Computed values

PET-OMat-S (machine-learned potential) run on IrPtAg2 in Pmm2, #25 finished: ΔE_mix vs. P-6m2 IrAg and P-6m2 PtAg = 22.43 meV per atom
PBE run on ZrPtSi2 in Pmn21, (100) surface, 8.1 Å film (remark: doubtful: it includes the strain energy of another functional's geometry) finished: E_surf = 1.1 J m-2
HSE06 run on wurtzite MgO in P63mc, #186, (11-20) slab, 13.2 Å film finished: calculated min. direct gap = 4.695 eV; vs lab value: bulk MgO (Fm-3m): band gap = 7.8 eV (direct)
r2SCAN run on zinc-blende GaN in F-43m, (110) surface, 9.7 Å film finished: electron affinity χ = 4.2 eV; vs lab value: GaN (P63mc): electron affinity = 4.1 eV (n-type)